Calculated properties

Formula & Space group & Case & Method & Result \\
\hline
3C-SiC & F-43m, #216 & +1.5% shear deformation between [110] and [001] & DFT (r2SCAN) & strain energy Es 1.905 meV/atom; tangential stress 3.947 GPa \\
Y2ScInN4 & P4/mmm, #123 & (001) biaxial strain, ε = -1.5% & vdW-DF3-opt1 & strain energy Es 7.652 meV/atom; direction-averaged in-plane stress σip (positive for tension) -6.178 GPa \\